First-principles data

La₂SnBr₂ (R3̄m) by rVV10 → formation energy per atom -1.59 eV atom⁻¹
Fe₂MnPt (Fm3̄m) by PBEsol → formation energy per atom 0.07 eV atom⁻¹
CaRhO3 (Cmcm) by r2SCAN → formation energy per atom -1.96 eV atom⁻¹
Ti₂MnPt₂CoAl₂ (P4̄m2) by LDA (remark: doubtful: it includes the strain energy of another functional's geometry) → formation energy per atom -0.77 eV atom⁻¹